r²SCAN run on trigonal BaP₂O₆ (barium metaphosphate) in P3̄1m, trigonal finished: density = 4.62 g/cm³, cohesive energy = 5.35 eV/atom [experiment: BaP2O6 (amorphous): density 3.66 g/cm³ (melt-quenched glass)]
r²SCAN run on cubic LiZrPtIn in F4̄3m, cubic finished: density = 9.83 g/cm³, energy above competing phases = -74 meV/atom, cohesive energy = 4.71 eV/atom
r²SCAN run on orthorhombic MgTi₂N₃ in Immm, orthorhombic finished: density = 4.69 g/cm³, energy above competing phases = 5 meV/atom, cohesive energy = 5.94 eV/atom, states at Fermi level = 0.27 per eV per atom
GGA-PBEsol run on tetragonal Zr₃Si₂ in P4/mbm, tetragonal finished: density = 6.02 g/cm³, energy above competing phases = -32 meV/atom, states at Fermi level = 0.81 per eV per atom [experiment: density 5.9 g/cm³ (tetragonal, theoretical density)]
r²SCAN run on monoclinic Sc₂HfO₅ in C2/m, monoclinic finished: density = 5.42 g/cm³, energy above competing phases = 122 meV/atom, cohesive energy = 7.30 eV/atom
r²SCAN+rVV10 run on orthorhombic K₂Cu₃Se₃ in Cmcm, orthorhombic finished: density = 3.97 g/cm³, energy above competing phases = 109 meV/atom, cohesive energy = 3.40 eV/atom, states at Fermi level = 0.22 per eV per atom
GGA-PBEsol run on orthorhombic Al₃B₈ in Fmmm, orthorhombic finished: density = 2.86 g/cm³, energy above competing phases = 71 meV/atom, states at Fermi level = 0.19 per eV per atom
r²SCAN run on Re3ON in P63mc finished: density = 14.97 g/cm³, energy above competing phases = 141 meV/atom, cohesive energy = 6.47 eV/atom, states at Fermi level = 0.58 per eV per atom